Simulation summary

| Crystal | Space group | Case | Method | Remark | net spin moment [μB per atom] |
|---|---|---|---|---|---|
| ZrFeSb(10-10) surface | P6₃mc | thickness t = 11.2 Å | r²SCAN | - | 0.64 |
| MnCoO₄ | C2/m | two-dimensional structure, N = 3 layers | MGGAC | - | 0.67 |
| CoPtCu | P4mm | - | WC | - | 0.63 |
| Ag2MoBr6 | R-3 | sheet, 2 layers | rVV10 | - | 0.22 |
| Hf₂FeNi₆ | C2/m | - | r²SCAN | - | 0.45 |
| Ti₅NbCo₄(110) surface | P4/mmm | thickness t = 4.2 Å | GGA-PBEsol | - | 0.00 |
| ordered CrGaSe₂.₅S₀.₅ | Cm | - | rev-vdW-DF2 | - | 0.60 |
| BaMnP₂Se₈ | P-3 | - | HSE12s | - | 0.25 |
| Cr₂Rh₅ | - | slab model of the (001) surface, t_film ≈ 10 Å, surface ∥ parent {11-23}_hex, Ni replacing the outermost Rh | N12 | - | 0.18 |
| CdCo₂F₆(11-20) surface | P-31m | thickness t = 10.3 Å | BLYP | - | 0.67 |
| CoNi(0001) surface | R-3m | thickness t = 8.0 Å | vdW-DF-C09 | - | 1.15 |
| Ba₂VO₄(001) surface | I4/mmm | thickness t = 19.9 Å | r²SCAN | - | 0.14 |
| Fe₂Rh₄Pt₃ | C2/m | - | TM | not the ground state | 0.83 |
| MnTe₄ | P4/mcc | - | r²SCAN | not the ground state; doubtful: it relaxed to a cell whose proportions differ from the given one's by over 8% | 0.86 |
| SrRuFeO6 | P312 | (11-20) surface, 5.0 Å film | GGA-PBEsol | - | 0.44 |
| SmAsTe | Pnma | - | GGA-PBEsol | - | 1.75 |
| MnNi5Zn6 | Immm | (001) surface, 5.6 Å film | r²SCAN | - | 0.35 |
| GdTlSe₂(11-20) surface | R-3m | thickness t = 8.3 Å | HSE06 | - | 1.75 |
| RhCo | - | slab model of the (110) surface, ~9 Å thick ({100} of the parent cubic lattice), outermost Co replaced by Ni | r²SCAN | - | 1.34 |
| Pt3AgCu8 | - | (001) film, about 13 Å thick ({111} on the underlying cubic axes), with Ni for the outermost Cu | GGA-PBEsol | - | 0.05 |
| KMnCl₃(100) surface | P4/mbm | thickness t = 10.3 Å | TPSS | not the ground state | 1.00 |
| RuCo₆(10-11) surface | R-3 | thickness t = 4.1 Å | r²SCAN | - | 1.92 |
| Ir₂Co(001) surface | I4/mmm | thickness t = 10.9 Å | r²SCAN | - | 1.01 |
| Mn₂NiAs | F-43m | - | GGA-PBEsol | - | 1.07 |
| beta-Ni₂P₂O₇(110) surface | - | thickness t = 9.9 Å | vdW-DF-cx | not the ground state | 0.36 |
| Mn₂Co₄PbSb | P4/mmm | - | OFR2 | - | 1.38 |
| K₂IrCl₂Br₄ | C2/m | - | r²SCAN | - | 0.11 |
| FeCoPtNi(100) surface | I-4m2 | thickness t = 7.3 Å | r2SCAN+rVV10 | - | 1.57 |
| V₂IrTe₆(110) surface | C2/m | thickness t = 7.7 Å | HSEsol | - | 0.35 |
| BaSr₂FeO₅(010) surface | Immm | thickness t = 11.7 Å | r²SCAN | doubtful | 0.44 |
| VSnS₄ | Pmn2₁ | - | optB86b-vdW | - | 0.13 |
| TaNb₂VN₄(11-20) surface | P-6m2 | thickness t = 7.2 Å | GGA-PBEsol | doubtful | 0.04 |